{"formula": "thermal ALD of CuAl2 on Al-terminated θ-CuAl2(001) from [Cu(iPr-amd)]2, then AlI3, then H2", "case": "doses: 10 Pa for 2 s then 100 Pa for 10 s then 100 Pa for 10 s, with 5 s purges, iPr-amd: N,N'-diisopropylacetamidinate", "xc": "a mean-field microkinetic model on r2SCAN+rVV10//rev-vdW-DF2 (worse than guessing on published processes)", "remark": "this model missed its lab check; the precursor already loosens a ligand as it lands; the model has no sink for the precursor's carbon, so any that stays limits growth; saturation is unsure, as dense layers rebuild the surface; no growth of CuAl2, with solid C favoured; that may be false, as this functional puts deposition too far uphill", "net areal density of Al atoms added per cycle at 200 °C [atoms/nm²]": 0.00, "net areal density of Cu atoms added per cycle at 200 °C [atoms/nm²]": 0.00}
{"formula": "Al_i in amorphous CaMgSi2O6", "case": "midgap Fermi level", "xc": "PBEsol on r2SCAN geometries", "remark": "not checked against measurements; a learned potential made the glass", "minimum-energy charge state q [e]": 3}
{"formula": "hydrogen-passivated Si(100)-2×1 surface with one hydrogen atom on each dimer atom", "case": "etch step (*Si)2(*SiH)SiH + HCl(g) → (*Si)2SiHCl + *SiH2 (HCl breaking the Si-Si dimer bond; doped with As; As in place of a subsurface Si, two bonds from the site), A_cell = 1.18 nm²", "xc": "rev-vdW-DF2//r2SCAN+rVV10", "remark": "r2SCAN+rVV10 missed its lab check on barriers; a state is metallic, and so sensitive to the k-mesh; for very heavy doping, and the dopant's effect is uncertain by about 0.1 eV", "E_act (adsorbed reactants → TS) [eV]": 1.10, "barrier height relative to the separated reactants [eV]": 0.95, "energy barrier for the reverse reaction [eV]": 1.74, "effective barrier (largest energy rise from an earlier to a later state along the pathway) [eV]": 1.10}
{"formula": "a-InGaZnO4 model prepared by cooling at 3 K/ps", "case": "O atom (bonded to 1 In and 2 Zn; 2.77 Å from the defect) at interstitial H (charge -1; as H on metal; nearest metals Zn at 1.8 Å, Zn at 2.0 Å, Ga at 2.0 Å, Ga at 2.8 Å and Zn at 3.1 Å)", "xc": "r2SCAN", "remark": "such values missed their lab check; a learned potential made the glass; usually not the lowest form at this charge", "C_Q(¹⁷O) [MHz]": 1.30, "EFG asymmetry parameter η": 0.76}
{"formula": "α-cristobalite SiO2(101) with 4.9 single silanols per nm²", "case": "N atom (in H2HfI2N; bonded to 2 H and Hf; accepting an H bond from O) of the adsorbed product of the step O-HfI3* + NH3 → O-HfI2(NH2)* + HI (earlier: HfI4 binds at O-H and loses I as HI), coverage 0.61 per nm²", "xc": "HSE06 ΔSCF on r2SCAN+rVV10 geometries", "remark": "not checked against measurements; the product may have lower forms", "N 1s core-level shift with respect to N bound to 3 H atoms in gaseous NH3 [eV]": -1.63}
{"formula": "amorphous In-Ga-Zn oxide (In:Ga:Zn = 5:1:3)", "case": "O atom (bonded to 2 In and 2 Zn; 2.99 Å from the defect) at interstitial H (charge -1; as H on metal; nearest metals In at 1.8 Å, Ga at 2.0 Å, Ga at 2.6 Å, Zn at 2.8 Å and In at 3.4 Å)", "xc": "LAK on r2SCAN geometries", "remark": "such values missed their lab check; a learned potential made the glass; usually not the lowest form at this charge", "C_Q(¹⁷O) [MHz]": -2.49}
{"formula": "TiI3 adsorbed on Si/Ti-terminated C54-TiSi2(131) (axes a < b < c)", "xc": "rev-vdW-DF2", "minimum bond length from adsorbed-species titanium to surface silicon [Å]": 2.48, "nearest-neighbor distance from adsorbate Ti to surface Ti [Å]": 3.05, "minimum bond length from adsorbed-species iodine to surface titanium [Å]": 2.75, "minimum bond length from adsorbed-species iodine to surface silicon [Å]": 3.05, "longest intra-adsorbate Ti-I bond length [Å]": 2.79}
{"formula": "Ru2Al3", "sg": "I4/mmm", "case": "randomly placed Al atoms on Ru sites, 3.0 per 100 lattice sites, or 8% of the Ru sites", "xc": "PBEsol", "g(EF), electronic density of states per atom at the Fermi level [states/(eV atom)]": 0.29}
{"formula": "gas-phase dissociative ionization e⁻ + WCp(CO)2(NO) → WCp(CO)(NO) + CO⁺ + 2 e⁻", "xc": "PBE0-D3(BJ)//ωB97X-D3(BJ)", "remark": "not checked against measurements; a ground state's spin is unsure", "thermodynamic threshold energy at 0 K [eV]": 16.79}
{"formula": "monoclinic HfO2", "case": "Rh_Hf", "xc": "HSE06", "shortest Rh–O bond length, q = +3 [Å]": 1.86, "off-centre displacement of the Rh atom at charge +3 [Å]": 0.42, "shortest Rh–O bond length, q = +1 [Å]": 1.89, "off-centre displacement of the Rh atom at charge +1 [Å]": 0.19, "shortest Rh–O bond length, q = 0 [Å]": 1.93, "off-centre displacement of the Rh atom at charge 0 [Å]": 0.21}
{"formula": "a single Cu adatom on W(110) with Cu in a quarter of its top layer", "xc": "RPBE", "remark": "not checked against measurements; the added element's arrangement is assumed", "Ea for hopping along the fast-diffusion direction [eV]": 0.381, "activation energy for adatom exchange with a surface atom [eV]": 0.655}
{"formula": "the gas-phase dissociative ionization e⁻ + SiFCl → SiCl + F⁺ + 2 e⁻", "xc": "CCSD(T)//ωB97X-D3(BJ)", "remark": "not checked against measurements", "thermodynamic threshold energy at 0 K [eV]": 23.66}
{"formula": "Pca2_1 ZrO2 (111) slab in vacuum (5 cation layers)", "case": "polarization along c, HCl adsorbed on both sides, 3 per side per 46 Å² surface cell", "xc": "one-shot HSE06 on r2SCAN+rVV10 orbitals and geometries", "remark": "not checked against measurements; it may have no barrier to the lower form; sensitive to the arrangement of H; only metastable", "ionisation energy minus that of the adsorbate-free film (taken from the bulk valence band edge, mean of both sides) [eV]": 0.65}
{"formula": "4H-CSi", "case": "Sn_C, 4H, hex. C site, net charge +2, 1E+20 defects/cc, excl. free-carrier scattering, orientation avg.", "xc": "r2SCAN + T-matrix and Boltzmann transport", "remark": "this method missed its lab check on dopants that give free carriers; the defect's scattering is probably a little low; rough, as its electronic state depends on the k-points", "lattice thermal conductivity at room temperature with a boundary scattering length of 20 nm [W/(m·K)]": 21.2, "lattice thermal conductivity at room temperature with a boundary scattering length of 100 nm [W/(m·K)]": 38.2, "lattice thermal conductivity at room temperature with a boundary scattering length of 1000 nm [W/(m·K)]": 54.0}
{"formula": "clean Cu(111)", "case": "one impact of a neutral 25 eV Ar atom, snapshot at peak force on a projectile launched straight down at a 0 K slab, toward a spot 0.1 Å from the highest Cu atom, on a line 0.10 Å from a top Cu and 1.36 Å from another Cu 2.1 Å below the top", "xc": "r2SCAN molecular dynamics", "remark": "one trajectory, not a mean", "instantaneous force on the projectile [eV/Å]": 67.7, "projectile distance to the closest copper atom [Å]": 1.39, "projectile depth coordinate measured from the host's highest atom (positive into the solid) [Å]": -1.29, "instantaneous projectile kinetic energy [eV]": 5.16}
{"formula": "amorphous phase of Na2Si2O5", "case": "reaction Na-O + H2O → Na-OH + H-O of one molecule with one Na-O bond, at one 2.48 Å bond picked for a low transition state, with the attacked Na bonded to 4 O, and the leaving O to 1 Si and 3 Na at angles of 96°, 120° and 121° to the bond, at the transition state", "xc": "r2SCAN+rVV10", "remark": "a learned potential made the glass; other bonds change too; leaves out any barrier to the bond's final parting", "magnitude of the imaginary frequency with all other glass atoms fixed [cm-1]": 113, "separation between the Na under attack and the departing O [Å]": 2.86, "internuclear distance r between the attacked sodium and the oxygen of the attacking molecule [Å]": 2.41, "distance d(O–H) between the molecule's O and the H being transferred [Å]": 2.45, "distance between the leaving-group oxygen and the transferring hydrogen [Å]": 0.97}
{"formula": "reaction SnOCl2(g) + e⁻ → SnCl2⁺(g) + O⁻(g) + e⁻", "xc": "PBE0-D3(BJ)//ωB97X-D3(BJ)", "remark": "not checked against measurements", "thermodynamic threshold energy at 0 K [eV]": 10.66}
{"formula": "gas-phase reaction SiCl3OCH3 → SiHCl3 + HCHO", "xc": "PBE0-D3(BJ)", "imaginary frequency of the transition state (magnitude) [cm-1]": 482, "d(C–H) at the transition state for the bond being cleaved [Å]": 1.579, "d(Si–O) at the transition state for the bond being cleaved [Å]": 2.081, "length of the forming Si-H bond in the transition state [Å]": 1.556}
{"formula": "vapor-phase conversion of IrF6 and SiH(CH3)3 into IrHF5 and SiF(CH3)3 by exchange of ligands", "xc": "ωB97X-D3(BJ)", "reacting Ir-F bond length in reactant 1 [Å]": 1.83, "first-reactant Mayer bond order for the Ir–F bond that undergoes reaction": 0.96, "net charge on the Ir atom in reactant 1 by Hirshfeld partitioning [e]": 0.87, "Si–H bond length (reacting bond, second reactant) [Å]": 1.49, "Mayer bond index for the Si-H bond that reacts in the second reactant": 0.94, "Hirshfeld charge on Si in the second reactant [e]": 0.36}
{"formula": "bimolecular oxidative-addition reaction between Ni(PF3)3(g) and SiH2Cl2(g) producing NiH(SiHCl2)(PF3)3(g)", "xc": "ωB97M-V//ωB97X-D3(BJ)", "remark": "this method missed its lab check on transition metals' reaction enthalpies; the bond is only partly broken in the product", "enthalpy of reaction at 298 K [kJ/mol]": -65.2, "molar Gibbs energy change on reaction at 100 °C and a pressure of 1 bar [kJ/mol]": 1.3, "molar Gibbs energy change on reaction at 200 °C and a pressure of 1 bar [kJ/mol]": 20.1, "molar Gibbs energy change on reaction at 300 °C and a pressure of 1 bar [kJ/mol]": 39.0, "molar Gibbs energy change on reaction at 400 °C and a pressure of 1 bar [kJ/mol]": 57.8}
{"formula": "the gas-phase reaction RuCp2 + H2 → RuCpH + CpH", "xc": "CCSD(T)//PBE0-D3(BJ)", "remark": "not checked against measurements", "reaction enthalpy at 298 K [kJ/mol]": 374.6}
{"formula": "the gas-phase dissociative ionization e⁻ + AlCl2(NH3) → AlCl2 + NH3⁺ + 2 e⁻", "xc": "B2GP-PLYP-D3(BJ)//ωB97X-D3(BJ)", "remark": "not checked against measurements", "thermodynamic threshold energy at 0 K [eV]": 11.20}
{"formula": "single gas-phase pair of neutral K and Tc atoms", "case": "lowest potential curve found, separated-atom asymptote set to zero", "xc": "scalar-relativistic r2SCAN", "remark": "not checked against measurements; r2SCAN's free Tc atom has a configuration that isn't the lowest in CCSD(T)", "pair potential V(r) at r = 2.6 Å [eV]": -0.399}
{"formula": "elementary step Al(CH3)3Cl* + * → Al(CH3)3* + Cl* on Ru(0001)", "xc": "harmonic transition-state theory on r2SCAN+rVV10//rev-vdW-DF2", "remark": "the same calculation in rev-vdW-DF2 missed its lab check on barriers; a bond is so stretched that an adsorbate may be little more than its pieces; the barrier may be far too high, as the path may not begin at the reactant's lowest pose; further bonds break past the saddle", "200 °C forward rate constant, log10(k/s⁻¹)": -3.9, "300 °C forward rate constant, log10(k/s⁻¹)": -0.7, "400 °C forward rate constant, log10(k/s⁻¹)": 1.6}